Computed values

At the HSE level, triclinic Bi2TlCl7 (No. 2) shows a computed E_g^dir of 4.33 eV, a bandgap calculated with spin–orbit coupling (SOC) of 3.34 eV and a computed smallest same-k valence-to-conduction gap with SOC of 3.41 eV. At the r²SCAN+rVV10 level, monoclinic CdGeI4 (No. 12) shows a computed E_g^dir of 2.40 eV and a bandgap calculated with spin–orbit coupling (SOC) of 2.14 eV. At the HSE level, AgAlBr4 (P-42c) shows a computed E_g^dir of 4.56 eV and a bandgap calculated with spin–orbit coupling (SOC) of 4.35 eV. At the HSE level, orthorhombic cesium aluminum hydride shows a computed E_g^dir of 6.24 eV and a bandgap calculated with spin–orbit coupling (SOC) of 6.21 eV.